Formula, Space group, Method, Remark, Result
BaSrSn₂Bi, No. 44, r2SCAN+rVV10, -, absorption of a small sphere in water (400 to 700 nm) 14 μm²/μm³; absorption of a small sphere in water (700 to 1350 nm) 6.4 μm²/μm³
BiScBr₆, No. 5, r2SCAN+rVV10, -, electron mass (at 11° from [10−1]) 9.6 m_e; electron mass (at 13° from [101]) 12 m_e; electron mass (along b) 22 m_e
Sc₃TlB, No. 221, r²SCAN, -, unscreened plasma energy of free electrons 2.84 eV; lowest plasmon 7.79 eV; sunlight absorbed by an opaque piece 52 %; daylight through a 10 nm film 28 %; mean interband ε2 from 800 to 2500 nm 22
NaCuRhF₆, No. 102, HSE, -, computed least direct gap 3.21 eV
Cs₃SbF₈, No. 186, r²SCAN, -, field gradient Vzz (Cs) -4.90 ×10²¹ V/m²; field gradient's asymmetry (Cs) 0.19; quadrupole coupling size (Cs) 0.406 MHz; highest NQR line (Cs) 0.087 MHz; field gradient Vzz (Sb) -1.84 ×10²¹ V/m²; field gradient's asymmetry (Sb) 0.00
La3Ni2O7, I4/mmm, r2SCAN+U, "metallic, and in good metals electrons carry most of the heat", bulk over shear modulus 2.09; longitudinal sound speed 6.31 km/s; transverse sound speed 3.41 km/s; mean sound speed 3.81 km/s; Debye temperature 488 K; minimum lattice thermal conductivity 1.4 W/(m K)
HfZrCo, No. 46, r²SCAN, -, mean spins with what they induce (Co) 0.60 μB
KPuGe₂Br₈, No. 2, HSE, -, computed band gap 3.0 eV
Cs₂NpCl₄F₂, No. 12, HSE, -, computed band gap 3.9 eV
Hf₂CoPd, No. 12, r²SCAN, -, states at Fermi level with spin-orbit coupling 0.43 per eV per atom
Na2AgPdCl6, P1, r²SCAN, -, nearest neighbours (Pd–Cl) 2.37 Å; nearest neighbours (Ag–Cl) 2.53 Å; nearest neighbours (Na–Cl) 2.73 Å
Ce₅Ir₄, No. 62, r²SCAN, -, "electrons per atom (filled shells, Ce 5d) 2.3; band centre from the Fermi level (filled shells, Ce 5d) -2.63 eV; electrons per atom (filled shells, Ce 4f) 1.1; band centre from the Fermi level (filled shells, Ce 4f) -0.79 eV; electrons per atom (filled shells, Ir 5d) 7.9; band centre from the Fermi level (filled shells, Ir 5d) -2.73 eV"
SrSn₂Te₃, No. 71, r2SCAN+rVV10, -, energy above hull 41 meV/atom; cohesive energy 3.56 eV/atom; density 5.80 g/cm³; formation energy with spin-orbit coupling -0.816 eV/atom
MgZr₂N, No. 166, r²SCAN, -, bulk modulus 98 GPa
PdIn5, Pmma, r²SCAN, -, mean Bader charge (Pd) -0.85 e; mean Bader charge (In) 0.17 e
Ce₃ReN₆, No. 36, r²SCAN, -, mean Bader charge (Ce) 2.08 e; mean Bader charge (Re) 2.22 e; mean Bader charge (N) -1.41 e
CaTbCuSe₂S, No. 63, r²SCAN, -, electron density of states mass 0.73 m_e; effective density of conduction states at 300 K 1.6e+19 per cm³; distance to the next conduction band 0.38 eV; hole mass 0.98 m_e; hole density of states mass 1.0 m_e; effective density of valence states at 300 K 2.6e+19 per cm³
Ti₂CoGe₂, No. 12, r²SCAN, -, "electrons per atom (filled shells, Ge 4p) 3.1; band centre from the Fermi level (filled shells, Ge 4p) -3.67 eV"
C6H24N4O8, P-1, r2SCAN with spin–orbit coupling, -, valence spin splitting 0.00 meV; valence spin splitting coefficient α 0.00 eV Å; conduction spin splitting 0.00 meV; conduction spin splitting coefficient α 0.00 eV Å
SrPd, Pnma, r²SCAN, -, permittivity at 633 nm (ε1) -1.2; permittivity at 633 nm (ε2) 10
BaTe2, C2/c, r2SCAN+rVV10, -, hole mass (at 2° from a) 0.61 m_e; hole mass (along b) 1.6 m_e; hole mass (at 2° from the normal to the ab plane) 4.3 m_e
Ca₂Pd₂Sn, No. 15, r²SCAN, -, colour CIELAB (L*) 80; colour CIELAB (a*) 0.00; colour CIELAB (b*) 7; colour CIELAB (C*) 7
VSb3(PO4)4, Pm, r2SCAN+U, -, "electrons per atom (filled shells, V 3d) 3.0; band centre from the valence band top (filled shells, V 3d) -2.31 eV; electrons per atom (filled shells, Sb 5s) 1.7; band centre from the valence band top (filled shells, Sb 5s) -6.51 eV; electrons per atom (filled shells, Sb 5p) 1.3; band centre from the valence band top (filled shells, Sb 5p) -5.37 eV"
Pb₂CoNpO₈, No. 65, r2SCAN+U, -, mean Bader basin volume (Pb) 13.9 Å³; mean Bader basin volume (Co) 9.8 Å³; mean Bader basin volume (Np) 14.0 Å³; mean Bader basin volume (O) 13.8 Å³